{"formula": "K2Ge(IO3)6", "sg": "R-3, rhombohedral", "xc": "r2SCAN", "formation energy from the elements [eV atom⁻¹]": -0.72}
{"formula": "Sr2Rh2Ga", "sg": "Immm", "xc": "r2SCAN", "Sr 4d partial density of states at the Fermi level per eV per Sr atom": 0.31, "Rh 4d partial density of states at the Fermi level per eV per Rh atom": 0.42, "Ga 4s partial density of states at the Fermi level per eV per Ga atom": 0.097, "Ga 4p partial density of states at the Fermi level per eV per Ga atom": 0.41}
{"formula": "FeSnF4", "sg": "P21/c, monoclinic", "xc": "r2SCAN+U", "avg. Bader charge (Fe) [e]": 1.60, "avg. Bader charge (Sn) [e]": 1.68, "avg. Bader charge (F) [e]": -0.82}
{"formula": "Hf3Ti3CoTe2", "sg": "P-62m, hexagonal", "xc": "r2SCAN", "imaginary part of the interband dielectric function at 3 eV": 16, "imaginary part of the interband dielectric function at 5 eV": 8.1}
{"formula": "Sc6IrAl5", "sg": "Cmmm, orthorhombic", "xc": "r2SCAN", "worst-axis ρ0λ [×10⁻¹⁶ Ω m²]": 43.4}
{"formula": "Rb2K2CdAs2", "sg": "R-3m, rhombohedral", "xc": "r2SCAN+rVV10", "bulk modulus B0 [GPa]": 16}
{"formula": "NaPbCuF6", "sg": "P312", "xc": "r2SCAN", "spacing between the uppermost valence band and the next one of like spin [eV]": 0.07}
{"formula": "MgHg4S5", "sg": "I-4m2", "xc": "r2SCAN+rVV10", "calculated Eg^dir (with SOC) [eV]": 0.31}
{"formula": "Sc2Ga5Al", "sg": "Pbam, orthorhombic", "xc": "r2SCAN", "elastic constant C44 [GPa]": 47.5, "elastic constant C55 [GPa]": 46.6, "elastic constant C66 [GPa]": 57.9}
{"formula": "In5Se6", "sg": "C2/m, monoclinic", "xc": "r2SCAN+rVV10", "elastic constant C46 [GPa]": 6.1}
{"formula": "Ba7Nb6O21", "sg": "R-3m", "xc": "r2SCAN", "volume [A^3/atom]": 14.2}
{"formula": "Ba2Nb6O15(TeO3)2", "sg": "C2/m, monoclinic", "xc": "r2SCAN", "electronic band gap at the r2SCAN level without SOC [eV]": 2.74}